Cs2AgMnTe4 in I-4m2 by r²SCAN+rVV10 → magnetic moment per atom 0.00 μB per atom
U2Rb3Cl9 in R-3c, no. 167 by r²SCAN+rVV10 → magnetic moment per atom 0.00 μB per atom
ZrMn6Pb2Sn2P2 in P6/mmm by DFT (r2SCAN) → E_form -0.09 eV atom⁻¹
P3N3Br4Cl4 in Cm, no. 8 by PBE0 → PBE0 band gap 4.53 eV
aluminum oxybromide in P21/c, no. 14 by r²SCAN+D4 → magnetic moment per atom 0.00 μB per atom
Mn5KO10 in C2/m, no. 12 by r²SCAN+U → cell volume per atom 14.8 Å³/atom
CdBaLi4Te4 in I-4m2, no. 119 by DFT (PBEsol) → magnetic moment per atom 0.00 μB per atom
MnCs2P2O7 in Pmmn, no. 59 by r²SCAN+U → E_form -2.46 eV atom⁻¹
VRb3Te4 in I-43m, no. 217 by DFT (r2SCAN) → magnetic moment per atom 0.00 μB per atom
silver antimony selenide in R-3m, no. 166 by hybrid DFT (HSE06) → calculated min. direct gap 0.96 eV
iodine in Im-3m, no. 229 by DFT (PBE) → magnetic moment per atom 0.10 μB per atom
Pa4GdN5 in P4/nmm, no. 129 by DFT (r2SCAN) → cell volume per atom 15.1 Å³/atom